First-principles data

According to ωB97X-D3(BJ), gaseous InH(OiPr)⁻ (singlet, anion of: hydrido(isopropoxo)indium) has an In–H interatomic distance (central atom to ligand) of 1.907 Å, a distance between In and O of 2.124 Å and an angle between the In–H and In–O bonds of 93 deg.